DFT results

TaTi2N3 (space group R32)
functional: PBEsol
heat of formation: -1.5 eV/atom

Mn2SrBa2O8 (space group #166)
functional: r2SCAN
remark: without LO-TO splitting
highest-frequency Γ mode without LO–TO splitting: 874 cm^-1

Ag2Sc2Ba2SeS5 (space group #8)
functional: MACE-MPA-0 (machine-learned potential)
cell volume per atom: 24 A^3/atom

Cu2YMg (space group #225)
functional: HISS
cell volume per atom: 19 A^3/atom

CaAl3Au4 (space group P4/mmm)
functional: HISS+SOC
DOS near EF (about ±0.2 eV): 0.256 states/eV per atom

In2Na4PSb (space group #38)
functional: PET-OMat-S (machine-learned potential)
heat of formation: -0.2 eV/atom

AgLaSb (space group #194)
functional: HSE06
theoretical bandgap energy: 0.0 eV

fluorite-type In2Au
functional: revTPSS
DOS near EF (about ±0.2 eV): 0.337 states/eV per atom
average vF: 11.96 10⁵ m/s

Lu4N2O3 (space group C2/m)
functional: r2SCAN
total (electronic + ionic) dielectric constant: 19

Sc2SbTe (space group #166)
functional: HISS
theoretical bandgap energy: 0.0 eV

LaPdMnGe2 (space group I-4m2), at 20 GPa
functional: PBEsol+DMFT
largest local d moment surviving at long times in the paramagnet: 2.729 μ_B
largest instantaneous d-electron local moment: 3.087 μ_B

Sn3GeSe4 (space group #6), -2.25% uniaxial deformation along [010], cell otherwise fixed
functional: r2SCAN+rVV10
theoretical smallest valence-to-conduction band gap at the same k-point: 1.034 eV